DFT results

[PBEsol at r2SCAN's lattice] Si, interstitial lithium, q = +1, point group T_d: mean distance from Li to 4 Si neighbours (for the defect's Li, 64-site cell, one k-point) = 2.443 Å